Crystal, Symmetry, System, Method, Remark, Surface energy [J m⁻²]
(001) Rh2AsSb surface, P21/c, 11.5 Å film, PET-OMat-S (machine-learned potential), -, 1.2
(100) Al3AsSb2 surface, I-4m2, 6.4 Å film, hybrid DFT (HSE06), -, 0.7
(0001) Pt2Te surface, P63/mmc, 13.0 Å film, r2SCAN+SOC, doubtful: it includes the strain energy of another functional's geometry, 2.0
(110) Y5Ir4In surface, P4/mmm, 9.4 Å film, hybrid DFT (HSE06), doubtful: it includes the strain energy of another functional's geometry, 1.3
(11-20) Ti2CuAl4 surface, R3m, 4.2 Å film, DFT (r2SCAN), "doubtful: the cells may differ in a second way, such as a distortion that only some of them made, so their differences needn't come from the stated change", 1.4
(100) Rb2PdH4 surface, P42/mnm, 11.6 Å film, BEEF-vdW, doubtful: it includes the strain energy of another functional's geometry, 0.2
SrRhZnIn, R3m, "(11-20) surface, 8.8 Å film", DFT (r2SCAN), -, 0.9
BaCrO4, I41/amd, "(110) surface, 5.6 Å film", AM05, -, 0.4
In4PAsSb2, P3m1, "(11-20) surface, 11.0 Å film", MS0, doubtful: it includes the strain energy of another functional's geometry, 0.4
La6ZnGa5, Immm, "(001) surface, 7.9 Å film", DFT-PBEsol, -, 1.0
(110) Y2SiSe surface, I41/amd, 8.1 Å film, MACE-MPA-0 (machine-learned potential), -, 1.2
Cs2NiH4, I4/mmm, "(100) surface, 12.2 Å film", hybrid DFT (HSE06), -, 0.2
(110) Pd8Ag surface, I4/mmm, 11.7 Å film, DFT-PBEsol, -, 1.9
(100) Cd4AsSe2I surface, I-42m, 15.6 Å film, HISS, doubtful: it includes the strain energy of another functional's geometry, 0.4
(100) HfAu4Ga surface, Cmmm, 7.3 Å film, DFT (r2SCAN), -, 1.1
(11-20) eta-Ti3N2 surface, -, 8.9 Å film, DFT (r2SCAN), -, 2.9
GdSi, Pnma, "(010) surface, 3.8 Å film", SevenNet-l3i5 (machine-learned potential), -, 1.1
Ga5P2As2Sb, C2, "(100) surface, 13.4 Å film", HISS, doubtful: it includes the strain energy of another functional's geometry, 1.2
(100) Ca2GeP2 surface, Cmc21, 7.6 Å film, hybrid DFT (HSE06), doubtful: it includes the strain energy of another functional's geometry, 0.7
(11-20) AlB2-type BaGa2 surface, -, 17.5 Å film, hybrid DFT (HSE06), doubtful: it includes the strain energy of another functional's geometry, 0.9
ZnInF6, R-3, "(11-20) surface, 10.5 Å film", hybrid DFT (HSE06), doubtful: it includes the strain energy of another functional's geometry, 0.4
(100) Rb2CaCl2I2 surface, I4/mmm, 5.3 Å film, hybrid DFT (HSE06), -, 0.2
(11-20) MgCd2ZnSe4 surface, P3m1, 6.3 Å film, SevenNet-l3i5 (machine-learned potential), -, 0.3
(11-20) TiCu2Al4 surface, R3m, 5.6 Å film, hybrid DFT (HSE06), doubtful: it includes the strain energy of another functional's geometry, 1.2
(110) Ca2LaY surface, P4mm, 10.5 Å film, hybrid DFT (HSE06), doubtful: it includes the strain energy of another functional's geometry, 0.6
(10-10) LaScCu4 surface, P6/mmm, 14.6 Å film, DFT-PBEsol, -, 1.5
V4Pd5, I4/mmm, "(001) surface, 3.7 Å film", MACE-MPA-0 (machine-learned potential), -, 1.7
V3Mo8, C2/m, "(100) surface, 14.1 Å film", SevenNet-l3i5 (machine-learned potential), -, 3.0
(11-20) Pb3Sn2S2Se3 surface, R3m, 4.2 Å film, PET-MAD-S 1.6 (machine-learned potential), -, 0.2
(10-11) AlB2-type vanadium diboride surface, -, 3.9 Å film, DFT-PBEsol, -, 2.8
(001) monoclinic NiCo2Se4 surface, -, 10.5 Å film, TM, doubtful: it includes the strain energy of another functional's geometry, 1.4
PtAg3, Pm-3m, "(311) surface, 7.3 Å film", BEEF-vdW, doubtful: it includes the strain energy of another functional's geometry, 1.1